| formula | symmetry | theory | result | measured |
|---|---|---|---|---|
| Ti2MnCl6 | P-31m | r2SCAN+U | ρ 2.75 g cm⁻³; E_hull (compound itself excluded from the hull) 0 meV/atom | - |
| D03 Fe3Ga | Fm-3m | DFT (r2SCAN) | ρ 8.10 g cm⁻³; E_hull (compound itself excluded from the hull) 65 meV/atom; cohesion energy 4.27 eV per atom; density of states at the Fermi level 1.19 per eV per atom | - |
| YTiSeS | P63mc | DFT (PBE) | ρ 5.29 g cm⁻³; E_hull (compound itself excluded from the hull) 128 meV/atom; cohesion energy 5.32 eV per atom; density of states at the Fermi level 0.65 per eV per atom | - |
| sodium orthoplumbate | P-1 | DFT (r2SCAN) | ρ 4.34 g cm⁻³; E_hull (compound itself excluded from the hull) 22 meV/atom; cohesion energy 3.49 eV per atom | - |
| VLiO2 | P63/mmc | DFT (r2SCAN) | ρ 4.64 g cm⁻³; E_hull (compound itself excluded from the hull) -56 meV/atom; cohesion energy 5.57 eV per atom | VLiO2 (R-3m): density = 4.4 g/cm³ |
| CoCaGe3 | I4mm | DFT (r2SCAN) | ρ 5.91 g cm⁻³; E_hull (compound itself excluded from the hull) 31 meV/atom; cohesion energy 4.04 eV per atom; density of states at the Fermi level 0.36 per eV per atom | - |
| N2IO6Br | C2 | r2SCAN+D4 | ρ 2.92 g cm⁻³; E_hull (compound itself excluded from the hull) 46 meV/atom | - |
| Ni2Na4O5 | C2 | DFT (r2SCAN) | ρ 3.43 g cm⁻³; E_hull (compound itself excluded from the hull) 126 meV/atom; cohesion energy 3.79 eV per atom | - |
| KPbO4B | Pnma | DFT (r2SCAN) | ρ 5.38 g cm⁻³; E_hull (compound itself excluded from the hull) 20 meV/atom; cohesion energy 4.84 eV per atom | - |
| WPb3O6 | P21/c | DFT (r2SCAN) | ρ 9.75 g cm⁻³; E_hull (compound itself excluded from the hull) 69 meV/atom; cohesion energy 5.03 eV per atom | - |
| Li3B2Cl9 | P21 | DFT (r2SCAN) | ρ 1.87 g cm⁻³; E_hull (compound itself excluded from the hull) 25 meV/atom; cohesion energy 3.56 eV per atom | - |
| TiFeSr2O6 | P4/mmm | r2SCAN+U | ρ 5.32 g cm⁻³; E_hull (compound itself excluded from the hull) 22 meV/atom; density of states at the Fermi level 0.11 per eV per atom | - |
| ScDy3S4 | P4/mmm | DFT (r2SCAN) | ρ 6.79 g cm⁻³; E_hull (compound itself excluded from the hull) 24 meV/atom; density of states at the Fermi level 0.47 per eV per atom | - |
| Co2ErB2 | C2/c | DFT (PBE) | ρ 8.73 g cm⁻³; E_hull (compound itself excluded from the hull) 46 meV/atom; density of states at the Fermi level 0.62 per eV per atom | - |
| InAuHf | F-43m | DFT (r2SCAN) | ρ 12.25 g cm⁻³; E_hull (compound itself excluded from the hull) -60 meV/atom; cohesion energy 4.58 eV per atom | - |
| K2IrCl6 | Fm-3m | DFT (PBE) | ρ 3.26 g cm⁻³; E_hull (compound itself excluded from the hull) -81 meV/atom; cohesion energy 3.18 eV per atom; density of states at the Fermi level 0.74 per eV per atom | - |